r2SCAN+rVV10 predicts that MgLa2CaO [P4/mmm] has an electric field gradient Vzz at Ca of -2.31 ×10²¹ V/m², an EFG asymmetry parameter η at the Ca site of 0.00, a Ca quadrupolar coupling constant CQ (absolute value) of 2.28 MHz, a Ca NQR frequency ν_NQR (highest line) of 0.488 MHz, an electric field gradient Vzz at La of -11.0 ×10²¹ V/m² and an EFG asymmetry parameter η at the La site of 0.41.

r2SCAN meta-GGA predicts that Sn4Rh2Y [Pnma] has an electric field gradient Vzz at Y of 4.10 ×10²¹ V/m² and an EFG asymmetry parameter η at the Y site of 0.32.

r2SCAN+U predicts that Ni5Mg3O8 [R-3m] has an electric field gradient Vzz at Mg of -0.135 ×10²¹ V/m², an EFG asymmetry parameter η at the Mg site of 0.57, a Mg quadrupolar coupling constant CQ (absolute value) of 0.650 MHz and a Mg NQR frequency ν_NQR (highest line) of 0.185 MHz.

r2SCAN meta-GGA gives MoFeGaC [P-3m1] an electric field gradient Vzz at Mo of 2.33 ×10²¹ V/m², an EFG asymmetry parameter η at the Mo site of 0.13, a Mo quadrupolar coupling constant CQ (absolute value) of 1.24 MHz, a Mo NQR frequency ν_NQR (highest line) of 0.371 MHz, an electric field gradient Vzz at Fe of -3.42 ×10²¹ V/m² and an EFG asymmetry parameter η at the Fe site of 0.01.

r2SCAN meta-GGA predicts that SrMg2CoH8 [P-3m1] has an electric field gradient Vzz at Sr of -0.52 ×10²¹ V/m², an EFG asymmetry parameter η at the Sr site of 0.00, a Sr quadrupolar coupling constant CQ (absolute value) of 3.81 MHz, a Sr NQR frequency ν_NQR (highest line) of 0.636 MHz, an electric field gradient Vzz at Mg of -0.89 ×10²¹ V/m² and an EFG asymmetry parameter η at the Mg site of 0.00.

r2SCAN meta-GGA predicts that Ir6Sc2C [Fm-3m] has an electric field gradient Vzz at Sc of 0.00 ×10²¹ V/m² and an electric field gradient Vzz at C of 0.00 ×10²¹ V/m².

r2SCAN meta-GGA predicts that H3O5LiS [Pna2_1] has an electric field gradient Vzz at Li of 0.139 ×10²¹ V/m², an EFG asymmetry parameter η at the Li site of 0.24, a Li quadrupolar coupling constant CQ (absolute value) of 0.134 MHz, a Li NQR frequency ν_NQR (highest line) of 0.068 MHz, an electric field gradient Vzz at S of -1.78 ×10²¹ V/m² and an EFG asymmetry parameter η at the S site of 0.25.

r2SCAN meta-GGA gives Zn4Zr [Imma] an electric field gradient Vzz at Zr of -5.13 ×10²¹ V/m², an EFG asymmetry parameter η at the Zr site of 0.09, a Zr quadrupolar coupling constant CQ (absolute value) of 21.8 MHz and a Zr NQR frequency ν_NQR (highest line) of 6.53 MHz.

r2SCAN+rVV10 gives Ba4SbAsO [Cmcm] an electric field gradient Vzz at Sb of -6.08 ×10²¹ V/m², an EFG asymmetry parameter η at the Sb site of 0.66, a Sb quadrupolar coupling constant CQ (absolute value) of 79.8 MHz, a Sb NQR frequency ν_NQR (highest line) of 22.3 MHz, an electric field gradient Vzz at As of -4.97 ×10²¹ V/m² and an EFG asymmetry parameter η at the As site of 0.70.

r2SCAN+U+rVV10 predicts that (H3O)FeMo2O8·2H2O [P1] has an electric field gradient Vzz at Fe of 4.10 ×10²¹ V/m² and an EFG asymmetry parameter η at the Fe site of 0.51.

r2SCAN meta-GGA predicts that Ga4ZnNi [I4/mcm] has an electric field gradient Vzz at Ni of -0.82 ×10²¹ V/m², an EFG asymmetry parameter η at the Ni site of 0.00, a Ni quadrupolar coupling constant CQ (absolute value) of 3.20 MHz, a Ni NQR frequency ν_NQR (highest line) of 1.60 MHz, an electric field gradient Vzz at Zn of -6.49 ×10²¹ V/m² and an EFG asymmetry parameter η at the Zn site of 0.00.

r2SCAN+U gives Mn2NbV3P6O24 [P1] an electric field gradient Vzz at Nb of 1.57 ×10²¹ V/m², an EFG asymmetry parameter η at the Nb site of 0.85, a Nb quadrupolar coupling constant CQ (absolute value) of 12.1 MHz and a Nb NQR frequency ν_NQR (highest line) of 1.90 MHz.

r2SCAN meta-GGA predicts that InRh5Hf4 [P4/mmm] has an electric field gradient Vzz at In of -4.55 ×10²¹ V/m², an EFG asymmetry parameter η at the In site of 0.00, an In quadrupolar coupling constant CQ (absolute value) of 85.0 MHz and an In NQR frequency ν_NQR (highest line) of 14.2 MHz.

r2SCAN meta-GGA predicts that Al4PdNi2Co [R-3m] has an electric field gradient Vzz at Co of -0.42 ×10²¹ V/m², an EFG asymmetry parameter η at the Co site of 0.00, a Co quadrupolar coupling constant CQ (absolute value) of 4.31 MHz, a Co NQR frequency ν_NQR (highest line) of 0.924 MHz, an electric field gradient Vzz at Ni of 0.29 ×10²¹ V/m² and an EFG asymmetry parameter η at the Ni site of 0.00.

r2SCAN+rVV10 gives Cu2SeBr3 [C2/m] an electric field gradient Vzz at Se of 39.4 ×10²¹ V/m² and an EFG asymmetry parameter η at the Se site of 0.20.

r2SCAN meta-GGA gives Al10Fe2Th [Cmcm] an electric field gradient Vzz at Th of 3.06 ×10²¹ V/m², an EFG asymmetry parameter η at the Th site of 0.45, a Th quadrupolar coupling constant CQ (absolute value) of 230 MHz, a Th NQR frequency ν_NQR (highest line) of 66.5 MHz, an electric field gradient Vzz at Fe of -0.78 ×10²¹ V/m² and an EFG asymmetry parameter η at the Fe site of 0.70.